[r2SCAN] non-crystalline Si-Al-O-N (cation ratio Si:Al = 64:36, N/(N+O) = 0.27) (remark: a learned potential made the glass): formation energy per atom = -2.400 eV per atom
[r2SCAN+rVV10] amorphous Ag23Sb23Se27Te27 (remark: a learned potential made the glass): harmonic vibrational heat capacity per unit mass at 500 K = 0.228 J/g·K, harmonic vibrational heat capacity per unit mass at 600 K = 0.228 J/g·K